Computed values

- tribarium silicate (Ba3SiO5) (space group I4/mcm, #140), Pt_Si defect, 1 out of 4: DD-RSH-CAM (remark: doubtful) calculated widest gap in the density of states around EF 3.290 eV
- SrMg2As2 (space group P-3m1, #164), (11-20) surface plane, 13.2-Å-thick slab: HSE06 VBM depth below vacuum 4.6 eV